First-principles data

wurtzite aluminum nitride in P6₃mc, Ti–O defect pair (Ti_Al–O_N), charge 0, spin 1, about Cs symmetry, nucleus: Al with 4 N at 1.84 to 1.90 Å, 3.16 Å from the atom with the most spin, mean of 2 alike by DD-PBE0 on HSE06 geometries → ²⁷Al nuclear quadrupole coupling constant (NQCC) -3.58 MHz, spin density integrated over the atom's Voronoi cell 0.008 electrons